formula & method & remark & result \\
\hline
rhombohedral Al$_{2}$O$_{3}$(11$\bar{2}$3) grown on MnS(100), lattice match 2 & r2SCAN+rVV10 & - & work of separation 1.34 J/m²; shortest distance across 2.11 Å; interface dipole -0.957 eV \\
Pd(100) grown on BaZrO$_{3}$(100), lattice match 2 & r2SCAN+rVV10 & this method failed a lab check: work of separation & work of separation 1.58 J/m² \\
Fm-3m NaCl(110) on F-43m BAs(110) & r2SCAN+rVV10 & - & work of separation 0.298 J/m²; shortest distance across 1.92 Å; interface dipole -1.34 eV \\
NdPt$_{2}$(110) grown on cubic ZnS(110) & r2SCAN+rVV10 & this method failed a lab check: work of separation & work of separation 1.52 J/m² \\
Fm-3m TiN(100) on P63mc AlN(10-10) & r2SCAN+rVV10 & this method failed a lab check: work of separation & work of separation 1.48 J/m² \\
CuAlSe$_{2}$(110) grown on IrP$_{3}$(110) & r2SCAN+rVV10 & - & work of separation 1.39 J/m²; shortest distance across 2.28 Å; interface dipole 0.405 eV \\
Cr$_{2}$AlC(0001) grown on MgBr$_{2}$(0001) & r2SCAN+rVV10 & this method failed a lab check: work of separation & work of separation 0.352 J/m² \\
LiF(100) grown on MnSe(100) & r2SCAN+rVV10 & - & work of separation 0.338 J/m²; shortest distance across 2.63 Å; interface dipole -1.54 eV \\
InAs(110) grown on LaYO$_{3}$(001) & r2SCAN+rVV10 & - & work of separation 1.32 J/m²; shortest distance across 2.16 Å \\
RuO$_{2}$(100) grown on Ru$_{5}$Si$_{3}$(010) & r2SCAN+rVV10 & - & work of separation 2.86 J/m²; shortest distance across 1.69 Å; contact potential 1.07 eV \\
Rh(111)/thortveitite-type Y$_{2}$Si$_{2}$O$_{7}$(110) & r2SCAN+rVV10 & this method failed a lab check: a work of adhesion's change between two substrates & work of separation 1.24 J/m²; work of adhesion (at most twice the metal's surface energy) 1.24 J/m²; contact angle 122 degrees \\
LaS(100) grown on TbHg(100) & r2SCAN+rVV10 & - & work of separation 1.48 J/m²; shortest distance across 2.76 Å; contact potential -1.33 eV \\
Fm-3m BaF2(110) on Pnma PbBr2(100) & r2SCAN+rVV10 & - & work of separation 0.178 J/m²; shortest distance across 3.17 Å; interface dipole 0.108 eV \\
Fm-3m NaCl(100) on Cmcm DyCl3(001) & r2SCAN+rVV10 & - & work of separation 0.143 J/m²; shortest distance across 3.13 Å; interface dipole 0.0364 eV \\
YNi$_{2}$(111) grown on LiCl(100), lattice match 2 & r2SCAN+rVV10 & this method failed a lab check: work of separation & work of separation 0.583 J/m² \\
NaCl(110) grown on CaTiO$_{3}$(100), lattice match 3 & r2SCAN+rVV10 & - & work of separation 0.842 J/m²; shortest distance across 2.17 Å; interface dipole -1.18 eV \\
Fm-3m KCl(100) on F-43m InSb(110) & r2SCAN+rVV10 & - & work of separation 0.193 J/m²; shortest distance across 2.91 Å; interface dipole -1.18 eV \\
TiO$_{2}$(101) [I4$_{1}$/amd] grown on Y$_{3}$TaO$_{7}$(100) & r2SCAN+rVV10 & - & work of separation 1.30 J/m²; shortest distance across 1.77 Å; interface dipole 2.16 eV \\
Fm-3m NaCl(110) on Cmce P(010) & r2SCAN+rVV10 & - & work of separation 0.252 J/m²; shortest distance across 3.19 Å; interface dipole 0.0978 eV \\
Ni(100) grown on CaS(100) & r2SCAN+rVV10 & this method failed a lab check: work of separation & work of separation 1.36 J/m² \\
ZnSe(110) grown on NdGaO$_{3}$(100), lattice match 2 & r2SCAN+rVV10 & - & work of separation 1.31 J/m²; shortest distance across 1.99 Å; interface dipole 1.18 eV \\
TiN(100) grown on Mo$_{2}$N(001) & r2SCAN+rVV10 & - & work of separation 3.92 J/m²; shortest distance across 2.09 Å; contact potential -0.937 eV \\
Fm-3m CaF2(111) on P63mc ZnO(0001)B, fit 2 & r2SCAN+rVV10 & - & work of separation 0.952 J/m²; shortest distance across 2.20 Å; interface dipole -0.659 eV \\
NiAl(110) grown on PaN(110) & r2SCAN+rVV10 & - & work of separation 2.27 J/m²; shortest distance across 2.09 Å; contact potential 2.12 eV \\
RbCaF$_{3}$(100) grown on ZnIn$_{2}$Te$_{4}$(001), lattice match 2 & r2SCAN+rVV10 & - & work of separation 0.546 J/m²; shortest distance across 2.18 Å; interface dipole -1.90 eV \\
FeCo(110) grown on SrF$_{2}$(110) & r2SCAN+rVV10 & this method failed a lab check: work of separation & work of separation 0.718 J/m² \\
Ti$_{2}$N(110) grown on CoGa(111) & r2SCAN+rVV10 & - & work of separation 5.29 J/m²; shortest distance across 2.22 Å; contact potential -1.11 eV \\
KCl(110) grown on CuInS$_{2}$(110) & r2SCAN+rVV10 & - & work of separation 0.451 J/m²; shortest distance across 2.55 Å; interface dipole -1.75 eV \\
MgF$_{2}$(110) grown on InGaO$_{3}$(0001) & r2SCAN+rVV10 & - & work of separation 0.485 J/m²; shortest distance across 1.96 Å; interface dipole 1.53 eV \\
I4/mmm SnF4(001) on Pbam PbZrO3(100), fit 2 & r2SCAN+rVV10 & - & work of separation 0.494 J/m²; shortest distance across 2.36 Å; interface dipole 2.22 eV \\
Fm-3m TaN(100) on F-43m TaRuSb(100) & r2SCAN+rVV10 & this method failed a lab check: work of separation & work of separation 2.49 J/m² \\
Fd-3m ZnGa2O4(110) on F-43m BeS(110) & r2SCAN+rVV10 & - & work of separation 1.42 J/m²; shortest distance across 1.53 Å; interface dipole -0.423 eV \\